DFT results

an antiparallel bilayer of GaSe-type AlTe on InSe midway between AbbA BaaB and AbbA CbbC stacking (stacking sequence read from the bottom up, capital letters denote anions, lattice-matched by strain) was studied in rev-vdW-DF2 (remark: not checked against measurements; sensitive to the choice of valence shells), where its energy relative to AbbA BaaB stacking equals 15.83 meV per unit cell and its interlayer spacing between the facing atomic planes equals 3.366 Å.